Simulation summary

At the GAM level, CdHgZn₂TeSe₃ in Pm, no. 6 shows a transverse speed of sound in a polycrystal of 1.659 km/s and an elastic Debye temperature of 177.6 K.
According to Stillinger-Weber (force field), Cd₄ZnHgSe₅Te in Cm, no. 8 has a transverse speed of sound in a polycrystal of 2.112 km/s and an elastic Debye temperature of 231.3 K.
At the r²SCAN level, YScIn₄N₆ in C2/m, no. 12 shows a transverse speed of sound in a polycrystal of 3.796 km/s and an elastic Debye temperature of 536.6 K.
According to MACE-MPA-0 (machine-learned potential), Sn4Se3S2 in Cm has a transverse speed of sound in a polycrystal of 1.712 km/s and an elastic Debye temperature of 190.9 K.
According to MACE-MPA-0 (machine-learned potential), La4PdPt3Si4 in C2 has a transverse speed of sound in a polycrystal of 1.832 km/s and an elastic Debye temperature of 216.8 K.
At the r²SCAN level, Cs2HfBr2Cl3I in Fmm2 shows a transverse speed of sound in a polycrystal of 1.194 km/s and an elastic Debye temperature of 119.2 K.
At the GGA-PBEsol level, SrO₃ in Aea2, no. 41 shows a transverse speed of sound in a polycrystal of 2.119 km/s and an elastic Debye temperature of 294.8 K.
At the MACE-MPA-0 (machine-learned potential) level, Zr6C2N3O in C2/m shows a transverse speed of sound in a polycrystal of 4.522 km/s and an elastic Debye temperature of 645.1 K.
At the PET-OMAD-S (machine-learned potential) level, CuAgAu₂In₂Al₂Te₈ in C2, no. 5 shows a transverse speed of sound in a polycrystal of 1.605 km/s and an elastic Debye temperature of 171.9 K.
According to GGA-PBEsol, SrCuMnGe2 in I-4m2 has a transverse speed of sound in a polycrystal of 2.726 km/s and an elastic Debye temperature of 340.7 K.
At the MACE-MPA-0 (machine-learned potential) level, Ru4Co3Au2 in Fmm2 (remark: not the ground state) shows a transverse speed of sound in a polycrystal of 2.719 km/s and an elastic Debye temperature of 375.3 K.
According to SevenNet-0 (machine-learned potential), CdSnAsP in I2₁2₁2₁, no. 24 has a transverse speed of sound in a polycrystal of 1.750 km/s and an elastic Debye temperature of 194.1 K.
According to HSE06, SrCaB₄C₄ in I422, no. 97 has a transverse speed of sound in a polycrystal of 5.527 km/s and an elastic Debye temperature of 811.4 K.
At the SevenNet-0 (machine-learned potential) level, Ti7Fe5Co in Cm shows a transverse speed of sound in a polycrystal of 2.118 km/s and an elastic Debye temperature of 299.7 K.
According to MACE-MPA-0+D3(BJ) (machine-learned potential), SnGeSi2O8 in P1 has a transverse speed of sound in a polycrystal of 2.133 km/s and an elastic Debye temperature of 277.7 K.
At the GGA-PBEsol level, Cd3HgS3Se in Cm shows a transverse speed of sound in a polycrystal of 1.677 km/s and an elastic Debye temperature of 190.9 K.
At the SevenNet-l3i5 (machine-learned potential) level, Pd₄Co₃NiGe₄ in I4̄2m, no. 121 shows a transverse speed of sound in a polycrystal of 1.877 km/s and an elastic Debye temperature of 262.6 K.
According to GGA-PBEsol, Ti2WCo in Cmmm has a transverse speed of sound in a polycrystal of 2.619 km/s and an elastic Debye temperature of 362.3 K.
At the HSE06 level, LaInZnTe₂Se in Pm, no. 6 shows a transverse speed of sound in a polycrystal of 1.559 km/s and an elastic Debye temperature of 157.1 K.
According to MACE-MPA-0 (machine-learned potential), BaAlGa3O7 in P63 has a transverse speed of sound in a polycrystal of 3.578 km/s and an elastic Debye temperature of 506.0 K.
At the EAM (force field) level, Pd₄Ni₂Pt₃ in Fmm2, no. 42 shows a transverse speed of sound in a polycrystal of 2.069 km/s and an elastic Debye temperature of 289.1 K.
At the PET-OMAD-S (machine-learned potential) level, ordered MgTe₀.₇₅S₀.₂₅ in Cm, no. 8 shows a transverse speed of sound in a polycrystal of 1.839 km/s and an elastic Debye temperature of 197.8 K.
At the PET-OMat-S (machine-learned potential) level, CrMnFeNi₅ in Immm, no. 71 shows a transverse speed of sound in a polycrystal of 3.307 km/s and an elastic Debye temperature of 487.9 K.
According to r²SCAN, Cd₃SnPb₂As₃Sb₃ in Cm, no. 8 has a transverse speed of sound in a polycrystal of 1.630 km/s and an elastic Debye temperature of 170.3 K.
At the GGA-PBEsol level, Pd₂AuCu₂ in Cmcm, no. 63 shows a transverse speed of sound in a polycrystal of 1.868 km/s and an elastic Debye temperature of 262.2 K.
According to GGA-PBEsol, BaMgS2 in Pmmn has a transverse speed of sound in a polycrystal of 2.664 km/s and an elastic Debye temperature of 303.6 K.
According to PET-OMAD-S (machine-learned potential), Mg₂AlIn₃Te₈ in C2, no. 5 has a transverse speed of sound in a polycrystal of 1.613 km/s and an elastic Debye temperature of 165.6 K.
According to PET-OMAD-S (machine-learned potential), Zr₂Ta₄Mo₂SiGe₃ in C2, no. 5 has a transverse speed of sound in a polycrystal of 2.853 km/s and an elastic Debye temperature of 370.9 K.
According to PET-OMat-S (machine-learned potential), ReMoAu₁₀ in Imm2, no. 44 has a transverse speed of sound in a polycrystal of 1.514 km/s and an elastic Debye temperature of 196.3 K.
At the r²SCAN level, Pt3Ni5 in P4/mmm shows a transverse speed of sound in a polycrystal of 2.540 km/s and an elastic Debye temperature of 364.9 K.
According to rigid-ion Morse (force field), Ba5SrTi4O14 in Amm2 has a transverse speed of sound in a polycrystal of 3.071 km/s and an elastic Debye temperature of 423.0 K.
At the PET-OMat-S (machine-learned potential) level, Zr₂TiPt₄Si₄ in Immm, no. 71 shows a transverse speed of sound in a polycrystal of 2.716 km/s and an elastic Debye temperature of 357.1 K.